Q: What does HSE06 give for Sr2HfZrO6 [P2_1/c]?
A: The calculated energy band gap is 5.57 eV.

Task: estimate the r2SCAN result for kappa-phase Hf9Re4B.
Answer: formation energy per atom -0.38 eV/atom